DFT results

Formula  System  Functional  Remark  Dissociation energy at 0 K [eV]
gas-phase dissociation nBuOH → nBu + OH  parent molecule: 1-butanol  ωB97M-V//ωB97X-D3(BJ)  not checked against measurements  3.97